Computed values

Ge(TeO3)2 in P21/c, temperature: 300, mass of: Te, mass: 32.0 by Boltzmann equation in r²SCAN, with Te's mass set to 32 -> average lattice thermal conductivity at 300 K (BTE, r2SCAN) with the atomic mass of one element changed 8.68 W/m-K, phonon thermal conductivity κph in the highest-κ direction at 300 K, from the Boltzmann equation with r2SCAN and a modified mass for one element 12.23 W/m-K, minimum over directions of the lattice thermal conductivity κl at 300 K from r2SCAN Boltzmann transport with mass substitution on one element 5.83 W/m-K, κ_lat anisotropy ratio (max/min) at 300 K from the r2SCAN phonon BTE with mass substitution on a single element 2.10, orientationally averaged lattice thermal conductivity κl at 300 K with monoisotopic elements and mass substitution on one species (Peierls–Boltzmann equation, r2SCAN) 8.76 W/m-K, mean fractional linewidth ⟨Γ/ω⟩ at T = 300 K from the phonon BTE (r2SCAN, one element assigned a different mass) 1.20 %
Ra5Nb4O15 in P-3m1, temperature: 300, mass of: Ra, mass: 137.3 by Boltzmann equation in r²SCAN, with Ra's mass set to 137.3 -> average lattice thermal conductivity at 300 K (BTE, r2SCAN) with the atomic mass of one element changed 1.42 W/m-K, phonon thermal conductivity κph in the highest-κ direction at 300 K, from the Boltzmann equation with r2SCAN and a modified mass for one element 1.55 W/m-K, minimum over directions of the lattice thermal conductivity κl at 300 K from r2SCAN Boltzmann transport with mass substitution on one element 1.16 W/m-K, κ_lat anisotropy ratio (max/min) at 300 K from the r2SCAN phonon BTE with mass substitution on a single element 1.34, orientationally averaged lattice thermal conductivity κl at 300 K with monoisotopic elements and mass substitution on one species (Peierls–Boltzmann equation, r2SCAN) 1.42 W/m-K, mean fractional linewidth ⟨Γ/ω⟩ at T = 300 K from the phonon BTE (r2SCAN, one element assigned a different mass) 5.95 %
Y2SnSe in I41/amd, temperature: 300, mass of: Se, mass: 32.0 by Boltzmann equation in r²SCAN+rVV10, with Se's mass set to 32 (remark: without scattering by electrons; metallic, and in good metals electrons carry most of the heat; the lattice part leaves out scattering by electrons, so may be too high) -> average lattice thermal conductivity at 300 K (BTE, r2SCAN) with the atomic mass of one element changed 13.12 W/m-K, phonon thermal conductivity κph in the highest-κ direction at 300 K, from the Boltzmann equation with r2SCAN and a modified mass for one element 14.98 W/m-K, minimum over directions of the lattice thermal conductivity κl at 300 K from r2SCAN Boltzmann transport with mass substitution on one element 9.41 W/m-K, κ_lat anisotropy ratio (max/min) at 300 K from the r2SCAN phonon BTE with mass substitution on a single element 1.59, orientationally averaged lattice thermal conductivity κl at 300 K with monoisotopic elements and mass substitution on one species (Peierls–Boltzmann equation, r2SCAN) 13.47 W/m-K, κL along a at 300 K (BTE, r2SCAN, one element's mass modified) 14.98 W/m-K
Ag2Ga2SeS3 in C2, temperature: 300, mass of: Se, mass: 32.1 by Boltzmann equation in r²SCAN+rVV10, with Se's mass set to 32.1 -> average lattice thermal conductivity at 300 K (BTE, r2SCAN) with the atomic mass of one element changed 0.70 W/m-K, phonon thermal conductivity κph in the highest-κ direction at 300 K, from the Boltzmann equation with r2SCAN and a modified mass for one element 0.76 W/m-K, minimum over directions of the lattice thermal conductivity κl at 300 K from r2SCAN Boltzmann transport with mass substitution on one element 0.65 W/m-K, κ_lat anisotropy ratio (max/min) at 300 K from the r2SCAN phonon BTE with mass substitution on a single element 1.16, orientationally averaged lattice thermal conductivity κl at 300 K with monoisotopic elements and mass substitution on one species (Peierls–Boltzmann equation, r2SCAN) 0.70 W/m-K, mean fractional linewidth ⟨Γ/ω⟩ at T = 300 K from the phonon BTE (r2SCAN, one element assigned a different mass) 3.96 %
β-lanthanum scandium borate in R32, temperature: 300, mass of: La, mass: 45.0 by Boltzmann equation in r²SCAN, with La's mass set to 45 -> average lattice thermal conductivity at 300 K (BTE, r2SCAN) with the atomic mass of one element changed 3.57 W/m-K, phonon thermal conductivity κph in the highest-κ direction at 300 K, from the Boltzmann equation with r2SCAN and a modified mass for one element 3.61 W/m-K, minimum over directions of the lattice thermal conductivity κl at 300 K from r2SCAN Boltzmann transport with mass substitution on one element 3.50 W/m-K, κ_lat anisotropy ratio (max/min) at 300 K from the r2SCAN phonon BTE with mass substitution on a single element 1.03, orientationally averaged lattice thermal conductivity κl at 300 K with monoisotopic elements and mass substitution on one species (Peierls–Boltzmann equation, r2SCAN) 3.61 W/m-K, mean fractional linewidth ⟨Γ/ω⟩ at T = 300 K from the phonon BTE (r2SCAN, one element assigned a different mass) 2.39 %
MgCdSe2 in I-42d, temperature: 300, mass of: Mg, mass: 112.4 by Boltzmann equation in r²SCAN+rVV10, with Mg's mass set to 112.4 -> average lattice thermal conductivity at 300 K (BTE, r2SCAN) with the atomic mass of one element changed 7.65 W/m-K, phonon thermal conductivity κph in the highest-κ direction at 300 K, from the Boltzmann equation with r2SCAN and a modified mass for one element 7.87 W/m-K, minimum over directions of the lattice thermal conductivity κl at 300 K from r2SCAN Boltzmann transport with mass substitution on one element 7.54 W/m-K, κ_lat anisotropy ratio (max/min) at 300 K from the r2SCAN phonon BTE with mass substitution on a single element 1.04, orientationally averaged lattice thermal conductivity κl at 300 K with monoisotopic elements and mass substitution on one species (Peierls–Boltzmann equation, r2SCAN) 7.87 W/m-K, mean fractional linewidth ⟨Γ/ω⟩ at T = 300 K from the phonon BTE (r2SCAN, one element assigned a different mass) 2.06 %
BaHCl (barium hydride chloride) in P4/nmm, temperature: 300, mass of: H, mass: 19.0 by Boltzmann equation in r²SCAN, with H's mass set to 19 -> average lattice thermal conductivity at 300 K (BTE, r2SCAN) with the atomic mass of one element changed 2.68 W/m-K, phonon thermal conductivity κph in the highest-κ direction at 300 K, from the Boltzmann equation with r2SCAN and a modified mass for one element 3.04 W/m-K, minimum over directions of the lattice thermal conductivity κl at 300 K from r2SCAN Boltzmann transport with mass substitution on one element 1.97 W/m-K, κ_lat anisotropy ratio (max/min) at 300 K from the r2SCAN phonon BTE with mass substitution on a single element 1.54, orientationally averaged lattice thermal conductivity κl at 300 K with monoisotopic elements and mass substitution on one species (Peierls–Boltzmann equation, r2SCAN) 2.70 W/m-K, mean fractional linewidth ⟨Γ/ω⟩ at T = 300 K from the phonon BTE (r2SCAN, one element assigned a different mass) 1.90 %
HgZnSeS in R3m, temperature: 300, mass of: Hg, mass: 112.4 by Boltzmann equation in r²SCAN+rVV10, with Hg's mass set to 112.4 -> average lattice thermal conductivity at 300 K (BTE, r2SCAN) with the atomic mass of one element changed 1.78 W/m-K, phonon thermal conductivity κph in the highest-κ direction at 300 K, from the Boltzmann equation with r2SCAN and a modified mass for one element 2.02 W/m-K, minimum over directions of the lattice thermal conductivity κl at 300 K from r2SCAN Boltzmann transport with mass substitution on one element 1.31 W/m-K, κ_lat anisotropy ratio (max/min) at 300 K from the r2SCAN phonon BTE with mass substitution on a single element 1.54, orientationally averaged lattice thermal conductivity κl at 300 K with monoisotopic elements and mass substitution on one species (Peierls–Boltzmann equation, r2SCAN) 1.80 W/m-K, mean fractional linewidth ⟨Γ/ω⟩ at T = 300 K from the phonon BTE (r2SCAN, one element assigned a different mass) 5.30 %
RbLiCdSe2 in I-4m2, temperature: 300, mass of: Li, mass: 30.0 by Boltzmann equation in r²SCAN, with Li's mass set to 30 -> average lattice thermal conductivity at 300 K (BTE, r2SCAN) with the atomic mass of one element changed 1.07 W/m-K, phonon thermal conductivity κph in the highest-κ direction at 300 K, from the Boltzmann equation with r2SCAN and a modified mass for one element 1.30 W/m-K, minimum over directions of the lattice thermal conductivity κl at 300 K from r2SCAN Boltzmann transport with mass substitution on one element 0.62 W/m-K, κ_lat anisotropy ratio (max/min) at 300 K from the r2SCAN phonon BTE with mass substitution on a single element 2.11, orientationally averaged lattice thermal conductivity κl at 300 K with monoisotopic elements and mass substitution on one species (Peierls–Boltzmann equation, r2SCAN) 1.08 W/m-K, mean fractional linewidth ⟨Γ/ω⟩ at T = 300 K from the phonon BTE (r2SCAN, one element assigned a different mass) 3.77 %
K2Zn3SiAs4 in C222, temperature: 300, mass of: Zn, mass: 9.0 by Boltzmann equation in r²SCAN, with Zn's mass set to 9 -> average lattice thermal conductivity at 300 K (BTE, r2SCAN) with the atomic mass of one element changed 2.01 W/m-K, phonon thermal conductivity κph in the highest-κ direction at 300 K, from the Boltzmann equation with r2SCAN and a modified mass for one element 2.62 W/m-K, minimum over directions of the lattice thermal conductivity κl at 300 K from r2SCAN Boltzmann transport with mass substitution on one element 0.83 W/m-K, κ_lat anisotropy ratio (max/min) at 300 K from the r2SCAN phonon BTE with mass substitution on a single element 3.17, orientationally averaged lattice thermal conductivity κl at 300 K with monoisotopic elements and mass substitution on one species (Peierls–Boltzmann equation, r2SCAN) 2.02 W/m-K, mean fractional linewidth ⟨Γ/ω⟩ at T = 300 K from the phonon BTE (r2SCAN, one element assigned a different mass) 3.22 %
Ca6HfS8 in Fm-3m, temperature: 300, mass of: Hf, mass: 40.0 by Boltzmann equation in r²SCAN, with Hf's mass set to 40 -> average lattice thermal conductivity at 300 K (BTE, r2SCAN) with the atomic mass of one element changed 5.87 W/m-K, phonon thermal conductivity κph in the highest-κ direction at 300 K, from the Boltzmann equation with r2SCAN and a modified mass for one element 5.87 W/m-K, minimum over directions of the lattice thermal conductivity κl at 300 K from r2SCAN Boltzmann transport with mass substitution on one element 5.87 W/m-K, κ_lat anisotropy ratio (max/min) at 300 K from the r2SCAN phonon BTE with mass substitution on a single element 1.00, orientationally averaged lattice thermal conductivity κl at 300 K with monoisotopic elements and mass substitution on one species (Peierls–Boltzmann equation, r2SCAN) 5.96 W/m-K, mean fractional linewidth ⟨Γ/ω⟩ at T = 300 K from the phonon BTE (r2SCAN, one element assigned a different mass) 0.94 %
half-Heusler ThNiSn, temperature: 300, mass of: Th, mass: 152.7 by Boltzmann equation in r²SCAN, with Th's mass set to 152.7 -> average lattice thermal conductivity at 300 K (BTE, r2SCAN) with the atomic mass of one element changed 7.80 W/m-K, phonon thermal conductivity κph in the highest-κ direction at 300 K, from the Boltzmann equation with r2SCAN and a modified mass for one element 7.80 W/m-K, minimum over directions of the lattice thermal conductivity κl at 300 K from r2SCAN Boltzmann transport with mass substitution on one element 7.80 W/m-K, κ_lat anisotropy ratio (max/min) at 300 K from the r2SCAN phonon BTE with mass substitution on a single element 1.00, orientationally averaged lattice thermal conductivity κl at 300 K with monoisotopic elements and mass substitution on one species (Peierls–Boltzmann equation, r2SCAN) 8.01 W/m-K, mean fractional linewidth ⟨Γ/ω⟩ at T = 300 K from the phonon BTE (r2SCAN, one element assigned a different mass) 0.97 %
Al4As2O9 in Pbam, temperature: 300, mass of: As, mass: 209.0 by Boltzmann equation in r²SCAN, with As's mass set to 209 -> average lattice thermal conductivity at 300 K (BTE, r2SCAN) with the atomic mass of one element changed 15.93 W/m-K, phonon thermal conductivity κph in the highest-κ direction at 300 K, from the Boltzmann equation with r2SCAN and a modified mass for one element 19.99 W/m-K, minimum over directions of the lattice thermal conductivity κl at 300 K from r2SCAN Boltzmann transport with mass substitution on one element 12.71 W/m-K, κ_lat anisotropy ratio (max/min) at 300 K from the r2SCAN phonon BTE with mass substitution on a single element 1.57, orientationally averaged lattice thermal conductivity κl at 300 K with monoisotopic elements and mass substitution on one species (Peierls–Boltzmann equation, r2SCAN) 15.97 W/m-K, mean fractional linewidth ⟨Γ/ω⟩ at T = 300 K from the phonon BTE (r2SCAN, one element assigned a different mass) 0.92 %
SiSeS in P21/c, temperature: 300, mass of: Se, mass: 127.6 by Boltzmann equation in r²SCAN+D4, with Se's mass set to 127.6 -> average lattice thermal conductivity at 300 K (BTE, r2SCAN) with the atomic mass of one element changed 2.87 W/m-K, phonon thermal conductivity κph in the highest-κ direction at 300 K, from the Boltzmann equation with r2SCAN and a modified mass for one element 5.63 W/m-K, minimum over directions of the lattice thermal conductivity κl at 300 K from r2SCAN Boltzmann transport with mass substitution on one element 0.70 W/m-K, κ_lat anisotropy ratio (max/min) at 300 K from the r2SCAN phonon BTE with mass substitution on a single element 8.08, orientationally averaged lattice thermal conductivity κl at 300 K with monoisotopic elements and mass substitution on one species (Peierls–Boltzmann equation, r2SCAN) 2.97 W/m-K, mean fractional linewidth ⟨Γ/ω⟩ at T = 300 K from the phonon BTE (r2SCAN, one element assigned a different mass) 0.88 %
Li2B2S5 in Cmcm, temperature: 300, mass of: Li, mass: 85.5 by Boltzmann equation in r²SCAN, with Li's mass set to 85.5 -> average lattice thermal conductivity at 300 K (BTE, r2SCAN) with the atomic mass of one element changed 1.21 W/m-K, phonon thermal conductivity κph in the highest-κ direction at 300 K, from the Boltzmann equation with r2SCAN and a modified mass for one element 1.42 W/m-K, minimum over directions of the lattice thermal conductivity κl at 300 K from r2SCAN Boltzmann transport with mass substitution on one element 0.99 W/m-K, κ_lat anisotropy ratio (max/min) at 300 K from the r2SCAN phonon BTE with mass substitution on a single element 1.43, orientationally averaged lattice thermal conductivity κl at 300 K with monoisotopic elements and mass substitution on one species (Peierls–Boltzmann equation, r2SCAN) 1.25 W/m-K, mean fractional linewidth ⟨Γ/ω⟩ at T = 300 K from the phonon BTE (r2SCAN, one element assigned a different mass) 5.10 %
Al2BiSb in P-4m2, temperature: 300, mass of: Al, mass: 45.4 by Boltzmann equation in r²SCAN+rVV10, with Al's mass set to 45.4 -> average lattice thermal conductivity at 300 K (BTE, r2SCAN) with the atomic mass of one element changed 24.16 W/m-K, phonon thermal conductivity κph in the highest-κ direction at 300 K, from the Boltzmann equation with r2SCAN and a modified mass for one element 26.01 W/m-K, minimum over directions of the lattice thermal conductivity κl at 300 K from r2SCAN Boltzmann transport with mass substitution on one element 20.46 W/m-K, κ_lat anisotropy ratio (max/min) at 300 K from the r2SCAN phonon BTE with mass substitution on a single element 1.27, orientationally averaged lattice thermal conductivity κl at 300 K with monoisotopic elements and mass substitution on one species (Peierls–Boltzmann equation, r2SCAN) 24.26 W/m-K, mean fractional linewidth ⟨Γ/ω⟩ at T = 300 K from the phonon BTE (r2SCAN, one element assigned a different mass) 0.30 %